Calculated properties

BiLa4Si2 in No. 122, substrate: Si(001) / r²SCAN / misfit strain for the best simple lattice match to Si(001): 12.0 % / strain ε of the best symmetry-retaining coincidence lattice with Si(001): 19.3 % / misfit strain for the best simple symmetry-preserving match to Si(001): 19.3 % / area of the smallest cell lattice-matched to silicon (001) to within 2%: 222 Å²